crystal, symmetry, system, theory, result
NiEr2BaO5(100) surface, No. 71, 3.7 Å film, PBEsol, highest spin moment of any atom 2.793 Bohr magnetons
Ga3NiLa4, No. 25, "neutral La-on-Ni antisite defect (LaNi), 32-atom cell", vdW-DF2, electronic density of states near the Fermi level (within about 0.4 eV) 0.999 states/eV per atom
Al4N3P, No. 156, -, PET-MAD-S 1.6 (machine-learned potential), average volume per atom 12.4 Å³ per atom
Sc6As2P3S, No. 2, "Y on the Sc site (YSc) (next to 1 As, 3 P and 2 S), 1 in 18", r2SCAN, electronic density of states near the Fermi level (within about 0.4 eV) 0.195 states/eV per atom